Calculated properties

α-cristobalite SiO2(101) with a single-silanol density of 4.9 nm⁻², band of the Si-O stretch of OH bonded to Hf and Si (mixed with the motion of the slab's own bonds; one mode per cell) at the reacting site before the step Hf-O-H* + HfCl4 → Hf-O-HfCl3* + HCl (earlier: HfCl4 binds at O-H and loses Cl as HCl, then H2O replaces the grafted group's Cl with OH, releasing HCl (three times)), 1.6 nm² supercell by PBEsol => average length of the bonds undergoing the stretching vibration 1.679 Å
otherwise H-covered Si(001)-2×1, band of the antisymmetric Ge-H stretch of GeH3 bonded to Si (4 modes per cell) at the reacting site after the step Ge2H6(g) → GeH3* + GeH3* (at the two atoms of one dimer (bare Si and bare Si)), 2.4 nm² cell by rev-vdW-DF2 (remark: the product may have lower forms) => average length of the bonds undergoing the stretching vibration 1.542 Å